Crystal & Case & Functional & Remark & Initial-state In 1s binding energy relative to the average for indium in the defect-free film [eV] & Initial-state ΔBE(In 1s) vs. the same atom without the defect [eV] \\
\hline
amorphous InGaZnO4 (cooled at 270 K/ps) & In atom (bonded to 6 O; 3.88 Å from the defect) at an O vacancy holding two H (charge 0; as two H on metals; the missing O was bonded to 2 Ga and 1 Zn; nearest metals Zn at 1.8 Å, Ga at 2.0 Å, Ga at 2.2 Å, In at 3.6 Å and Zn at 3.7 Å) & r²SCAN & not checked against measurements; a learned potential made the glass; includes a lasting rearrangement of the glass; with the core hole its sign may differ & 0.00 & 0.04 \\
amorphous In-Ga-Zn oxide (In:Ga:Zn = 2:1:2) & In atom (with a share of the trapped electrons; neighbours O at 2.13, 2.21, 2.24, 2.26 and 2.33 Å; nearest metal In at 2.81 Å; 2.71 Å from the defect) at interstitial H (charge -1; as a hydroxyl; nearest metals Ga at 2.3 Å, In at 2.4 Å, Zn at 2.7 Å, In at 2.7 Å and Zn at 2.8 Å) & r²SCAN & not checked against measurements; a learned potential made the glass; it may ionize in a larger cell; metals trap two of the electrons, and in HSE06 such forms are almost never as stable as charge +1; without the cell's charged background, about 0.2 eV higher per unit of positive charge; with the core hole its sign may differ & 0.32 & 0.12 \\
amorphous In-Ga-Zn oxide (In:Ga:Zn = 3:1:2) & In atom (bonded to 6 O; 3.69 Å from the defect) at an O vacancy holding two H (charge 0; as two H on metals; the missing O was bonded to 2 In, 1 Ga and 1 Zn; nearest metals In at 2.1 Å, In at 2.1 Å, Ga at 2.3 Å, Zn at 2.8 Å and Ga at 3.3 Å) & r²SCAN & not checked against measurements; a learned potential made the glass; includes a lasting rearrangement of the glass; with the core hole its sign may differ & -0.04 & 0.18 \\
amorphous In-Ga-Zn oxide (In:Ga:Zn = 2:1:1) & In atom (bonded to 5 O; 3.33 Å from the defect) at interstitial H (charge -1; as H on metal; nearest metals In at 1.9 Å, In at 2.0 Å, Ga at 3.2 Å, Ga at 3.3 Å and In at 3.3 Å) & r²SCAN & not checked against measurements; a learned potential made the glass; usually not the lowest form at this charge; without the cell's charged background, about 0.2 eV higher per unit of positive charge; with the core hole its sign may differ & -0.15 & -0.01 \\
amorphous In-Ga-Zn oxide (In:Ga:Zn = 4:1:1) & In atom (bonded to 6 O; 3.64 Å from the defect) at an O vacancy holding two H (charge +2; as one H on metal and a hydroxyl; the missing O was bonded to 3 In and 1 Zn; nearest metals Zn at 1.9 Å, In at 2.1 Å, In at 2.2 Å, In at 2.4 Å and In at 3.6 Å) & r²SCAN & not checked against measurements; a learned potential made the glass; without the cell's charged background, about 0.2 eV higher per unit of positive charge; with the core hole its sign may differ & -0.11 & 0.03 \\
amorphous InGaZnO_x (In/Ga/Zn molar ratio 5/1/3) & In atom (with a share of the trapped electrons; neighbours O at 2.22, 2.22, 2.24 and 2.24 Å; nearest metal In at 2.75 Å; 3.97 Å from the defect) at interstitial H (charge -1; as a hydroxyl; nearest metals Zn at 2.6 Å, In at 2.6 Å, Zn at 3.0 Å, In at 3.0 Å and In at 3.2 Å) & r²SCAN & not checked against measurements; a learned potential made the glass; it may ionize in a larger cell; metals trap two of the electrons, and in HSE06 such forms are almost never as stable as charge +1; includes a lasting rearrangement of the glass; without the cell's charged background, about 0.2 eV higher per unit of positive charge; with the core hole its sign may differ & 0.38 & 0.19 \\
amorphous InGaZnO_x (In/Ga/Zn molar ratio 1/1/2) & In atom (bonded to 6 O; to 5 O without the defect; 3.14 Å from the defect) at interstitial H (charge -1; as a hydroxyl; nearest metals Ga at 2.3 Å, Zn at 2.4 Å, Zn at 2.5 Å, Ga at 2.6 Å and In at 2.8 Å) & r²SCAN & not checked against measurements; a learned potential made the glass; metals trap two of the electrons, and in HSE06 such forms are almost never as stable as charge +1; includes a lasting rearrangement of the glass; without the cell's charged background, about 0.2 eV higher per unit of positive charge; with the core hole its sign may differ & -0.07 & -0.29 \\
amorphous In-Ga-Zn oxide (In:Ga:Zn = 10:1:1) & In atom (with a share of the trapped electrons; neighbours O at 2.05, 2.10, 2.16 and 2.28 Å; nearest metal In at 2.77 Å; 5.5 Å from the defect) at interstitial H (charge -1; as a hydroxyl; nearest metals In at 2.5 Å, In at 2.6 Å, In at 2.8 Å, In at 2.8 Å and Zn at 3.4 Å) & r²SCAN & not checked against measurements; a learned potential made the glass; it may ionize in a larger cell; metals trap two of the electrons, and in HSE06 such forms are almost never as stable as charge +1; without the cell's charged background, about 0.2 eV higher per unit of positive charge; with the core hole its sign may differ & -0.22 & 0.00 \\
amorphous In-Ga-Zn oxide (In:Ga:Zn = 1:3:2) & In atom (bonded to 6 O; 3.61 Å from the defect) at an O vacancy holding two H (charge +2; as one H on metal and a hydroxyl; the missing O was bonded to 2 In, 1 Ga and 1 Zn; nearest metals Ga at 1.7 Å, In at 2.2 Å, Zn at 2.6 Å, In at 2.7 Å and Ga at 3.7 Å) & r²SCAN & not checked against measurements; a learned potential made the glass; without the cell's charged background, about 0.2 eV higher per unit of positive charge; with the core hole its sign may differ & 0.01 & 0.01 \\
amorphous In-Ga-Zn oxide (In:Ga:Zn = 3:1:1) & In atom (bonded to 6 O; 3.61 Å from the defect) at interstitial H (charge -1; as a hydroxyl; nearest metals In at 2.5 Å, Zn at 2.7 Å, In at 2.7 Å, In at 2.8 Å and Zn at 3.1 Å) & r²SCAN & not checked against measurements; a learned potential made the glass; it may ionize in a larger cell; metals trap two of the electrons, and in HSE06 such forms are almost never as stable as charge +1; without the cell's charged background, about 0.2 eV higher per unit of positive charge; with the core hole its sign may differ & -0.10 & -0.19 \\
amorphous InGaZnO_x (In/Ga/Zn molar ratio 5/1/6) & In atom (with a share of the trapped electrons; neighbours O at 2.20, 2.23 and 2.25 Å; nearest metal Zn at 2.72 Å; 1.54 Å from the defect) at an O vacancy (charge 0; the missing O was bonded to 3 In and 1 Zn; nearest metals In at 1.5 Å, Zn at 1.8 Å, In at 2.3 Å, In at 2.9 Å and Zn at 3.3 Å) & r²SCAN & not checked against measurements; a learned potential made the glass; with the core hole its sign may differ & 0.64 & 0.28 \\
indium zinc oxide (amorphous, 1 In per 1 Zn) & In atom (bonded to 6 O; 2.50 Å from the defect) at interstitial H (charge +1; as a hydroxyl; nearest metals Zn at 2.4 Å, In at 2.5 Å, Zn at 2.6 Å, In at 2.6 Å and In at 2.7 Å) & r²SCAN & not checked against measurements; a learned potential made the glass; without the cell's charged background, about 0.2 eV higher per unit of positive charge; with the core hole its sign may differ & 0.06 & 0.00 \\
amorphous InGaZnO_x (In/Ga/Zn molar ratio 1/1/4) & In atom (bonded to 5 O; 3.25 Å from the defect) at interstitial H (charge +1; as a hydroxyl; nearest metals Zn at 2.3 Å, Ga at 2.4 Å, Ga at 2.7 Å, Zn at 2.8 Å and Zn at 3.2 Å) & r²SCAN & not checked against measurements; a learned potential made the glass; includes a lasting rearrangement of the glass; without the cell's charged background, about 0.2 eV higher per unit of positive charge; with the core hole its sign may differ & -0.03 & -0.20 \\
indium gallium oxide (amorphous, 1 In per 2 Ga) & In atom (bonded to 5 O; to 6 O without the defect; 2.59 Å from the defect) at interstitial H (charge -1; as a hydroxyl; nearest metals In at 2.6 Å, In at 2.8 Å, Ga at 2.9 Å, Ga at 3.0 Å and Ga at 3.4 Å) & r²SCAN & not checked against measurements; a learned potential made the glass; metals trap two of the electrons, and in HSE06 such forms are almost never as stable as charge +1; without the cell's charged background, about 0.2 eV higher per unit of positive charge; with the core hole its sign may differ & 0.10 & -0.41 \\
amorphous In$_2$O$_3$ (a-In$_2$O$_3$) & In atom (bonded to 5 O; 3.67 Å from the defect) at interstitial H (charge -1; as a hydroxyl; nearest metals In at 2.9 Å, In at 2.9 Å, In at 2.9 Å, In at 3.0 Å and In at 3.0 Å) & r²SCAN & not checked against measurements; a learned potential made the glass; it may ionize in a larger cell; metals trap two of the electrons, and in HSE06 such forms are almost never as stable as charge +1; includes a lasting rearrangement of the glass; without the cell's charged background, about 0.2 eV higher per unit of positive charge; with the core hole its sign may differ & 0.05 & -0.09 \\
indium gallium oxide (amorphous, 2 In per 1 Ga) & In atom (bonded to 6 O and 1 H; to 6 O without the defect; 2.30 Å from the defect) at an O vacancy holding two H (charge 0; as two H on metals; the missing O was bonded to 4 In; nearest metals In at 2.1 Å, In at 2.2 Å, In at 2.6 Å, In at 2.6 Å and In at 3.5 Å) & r²SCAN & not checked against measurements; a learned potential made the glass; with the core hole its sign may differ & 0.58 & 0.46 \\